Simulation summary

Formula & Symmetry & Method & Result \\
\hline
Ba2O7Pa2 & Imma, orthorhombic & DFT (r2SCAN) & 5p-projected electron count per Ba site in the occupied bands 5.9; band center ε_5p − E_VBM of occupied Ba states -10.74 eV; 6d-projected electron count per Pa site in the occupied bands 1.6; band center ε_6d − E_VBM of occupied Pa states -2.89 eV; 5f-projected electron count per Pa site in the occupied bands 1.5; band center ε_5f − E_VBM of occupied Pa states -1.62 eV \\
Ba6Si2Bi & Immm & DFT (r2SCAN) & 6p-projected electron count per Bi site in the occupied bands 4.9; centre of gravity of the occupied Bi 6p states with respect to the Fermi energy -1.95 eV \\
EuBr2 & P4/n & r2SCAN+rVV10 & 5d-projected electron count per Eu site in the occupied bands 1.2; 4f-projected electron count per Eu site in the occupied bands 7.0; band center ε_4f − E_VBM of occupied Eu states -0.18 eV; 4p-projected electron count per Br site in the occupied bands 5.4; band center ε_4p − E_VBM of occupied Br states -4.68 eV \\
Al3CrMg2S8 & R-3m, rhombohedral & DFT (r2SCAN) & 3p-projected electron count per Al site in the occupied bands 1.7; 3d-projected electron count per Cr site in the occupied bands 4.6; band center ε_3d − E_VBM of occupied Cr states -1.50 eV; 3p-projected electron count per S site in the occupied bands 4.9; band center ε_3p − E_VBM of occupied S states -2.20 eV \\
AlCZr2 MAX phase & P63/mmc, hexagonal & DFT (r2SCAN) & 4d-projected electron count per Zr site in the occupied bands 2.9; centre of gravity of the occupied Zr 4d states with respect to the Fermi energy -2.26 eV; 3p-projected electron count per Al site in the occupied bands 2.2; centre of gravity of the occupied Al 3p states with respect to the Fermi energy -1.87 eV; 2p-projected electron count per C site in the occupied bands 3.3; centre of gravity of the occupied C 2p states with respect to the Fermi energy -3.03 eV \\
CsNb2O8U & P-3m1, trigonal & r2SCAN+U & 4d-projected electron count per Nb site in the occupied bands 2.6; band center ε_4d − E_VBM of occupied Nb states -3.62 eV; 2p-projected electron count per O site in the occupied bands 4.7; band center ε_2p − E_VBM of occupied O states -2.64 eV \\
HfIn2Zr9 & P4/mmm, tetragonal & DFT (r2SCAN) & 5d-projected electron count per Hf site in the occupied bands 2.9; centre of gravity of the occupied Hf 5d states with respect to the Fermi energy -1.45 eV; 4d-projected electron count per Zr site in the occupied bands 3.1; centre of gravity of the occupied Zr 4d states with respect to the Fermi energy -1.42 eV; 5s-projected electron count per In site in the occupied bands 1.1; centre of gravity of the occupied In 5s states with respect to the Fermi energy -6.27 eV \\
Cl8Ga2Sn & C2/m, monoclinic & r2SCAN+rVV10 & 4s-projected electron count per Ga site in the occupied bands 0.9; band center ε_4s − E_VBM of occupied Ga states -8.33 eV; 4p-projected electron count per Ga site in the occupied bands 1.5; 5s-projected electron count per Sn site in the occupied bands 2.0; band center ε_5s − E_VBM of occupied Sn states -4.29 eV; 5p-projected electron count per Sn site in the occupied bands 1.2 \\
C6H5AgN2O2S & P21/c, monoclinic & r2SCAN+rVV10 & 2p-projected electron count per N site in the occupied bands 3.3; band center ε_2p − E_VBM of occupied N states -4.42 eV; 1s-projected electron count per H site in the occupied bands 0.6; band center ε_1s − E_VBM of occupied H states -6.07 eV; 3p-projected electron count per S site in the occupied bands 3.8; band center ε_3p − E_VBM of occupied S states -3.70 eV \\
Cs8At3Cl4 & C2/m & r2SCAN+rVV10 & 5p-projected electron count per Cs site in the occupied bands 6.0; centre of gravity of the occupied Cs 5p states with respect to the Fermi energy -10.79 eV; 6p-projected electron count per At site in the occupied bands 5.7; centre of gravity of the occupied At 6p states with respect to the Fermi energy -4.11 eV; 3p-projected electron count per Cl site in the occupied bands 5.8; centre of gravity of the occupied Cl 3p states with respect to the Fermi energy -4.86 eV \\
BaAlGeH & P3m1 & DFT (r2SCAN) & 5p-projected electron count per Ba site in the occupied bands 6.0; band center ε_5p − E_VBM of occupied Ba states -13.12 eV; 3p-projected electron count per Al site in the occupied bands 2.1; band center ε_3p − E_VBM of occupied Al states -3.50 eV; 4s-projected electron count per Ge site in the occupied bands 1.3; band center ε_4s − E_VBM of occupied Ge states -7.91 eV \\
AgAu15In4 & P4/mmm, tetragonal & DFT (r2SCAN) & 5p-projected electron count per In site in the occupied bands 2.4; centre of gravity of the occupied In 5p states with respect to the Fermi energy -4.31 eV \\
AlLa3Sn2 & Pnma, orthorhombic & DFT (r2SCAN) & 5s-projected electron count per Sn site in the occupied bands 1.3; centre of gravity of the occupied Sn 5s states with respect to the Fermi energy -7.29 eV; 5p-projected electron count per Sn site in the occupied bands 2.9; centre of gravity of the occupied Sn 5p states with respect to the Fermi energy -1.90 eV \\
HfTaW14 & Cmmm, orthorhombic & DFT (r2SCAN) & 5d-projected electron count per Hf site in the occupied bands 3.2; centre of gravity of the occupied Hf 5d states with respect to the Fermi energy -2.41 eV; 5d-projected electron count per Ta site in the occupied bands 4.0; centre of gravity of the occupied Ta 5d states with respect to the Fermi energy -2.52 eV; 5d-projected electron count per W site in the occupied bands 4.9; centre of gravity of the occupied W 5d states with respect to the Fermi energy -2.87 eV \\
AsBr2Se4Tl5 & Amm2, orthorhombic & r2SCAN+rVV10 & 4p-projected electron count per Se site in the occupied bands 4.4; band center ε_4p − E_VBM of occupied Se states -2.19 eV; 4p-projected electron count per Br site in the occupied bands 5.4; band center ε_4p − E_VBM of occupied Br states -2.26 eV \\
Cs4F7Pu & C2/m, monoclinic & r2SCAN+U & 5p-projected electron count per Cs site in the occupied bands 5.9; band center ε_5p − E_VBM of occupied Cs states -8.75 eV; 6d-projected electron count per Pu site in the occupied bands 1.0; band center ε_6d − E_VBM of occupied Pu states -5.84 eV; 5f-projected electron count per Pu site in the occupied bands 5.2; band center ε_5f − E_VBM of occupied Pu states -0.40 eV \\